Simulation summary

Compound & Space group & Method & E_f [eV/atom] \\
\hline
Li2CuRhF8 (lithium copper rhodium fluoride) & Cmmm & DFT (r2SCAN) & -2.25 \\
K3CdCl5 (potassium cadmium chloride) & I4/mcm & r²SCAN+rVV10 & -1.97 \\
B7 Br1 Mn3 O13 & F-43c & r²SCAN+U & -2.52 \\
intermetallic Zr4Mn & I4/m & DFT (r2SCAN) & 0.07 \\